Simulation summary

- Cu3TaSe3S (R3m): r²SCAN (remark: signs depend on the cell's orientation) electrons' part of the Pockels coefficient (r22) -0.86 pm/V, electrons' part of the Pockels coefficient (r33) 0.92 pm/V, electrons' part of the Pockels coefficient (r51) -0.31 pm/V, electrons' part of the Pockels coefficient (r13) -0.31 pm/V
- Ag4HgGe2S7 (Cc): r²SCAN (remark: signs depend on the cell's orientation) electrons' part of the Pockels coefficient (r33) 3.09 pm/V, electrons' part of the Pockels coefficient (r21) 2.63 pm/V, electrons' part of the Pockels coefficient (r62) 2.45 pm/V, electrons' part of the Pockels coefficient (r51) -1.98 pm/V, electrons' part of the Pockels coefficient (r13) -2.03 pm/V, electrons' part of the Pockels coefficient (r23) 0.28 pm/V